According to r²SCAN+rVV10, the reaction Hf-O + NH3 → Hf-NH2 + H-O of one molecule with one Hf-O bond in HfAl2O5 glass (at one 3.89 Å bond picked for a low transition state, with the attacked Hf bonded to 6 O, and the leaving O to 1 Al and 2 Hf at angles of 64°, 67° and 134° to the bond, with the molecule beside it, before it reacts) (remark: a learned potential made the glass; other bonds change too) has a Hf–O distance (attacked atom to leaving atom) of 3.84 Å, a Hf–N distance (attacked atom to the molecule's N) of 2.61 Å, a separation between the incoming molecule's N and the transferred H of 1.02 Å and an O(leaving)–H(transferred) distance of 2.28 Å.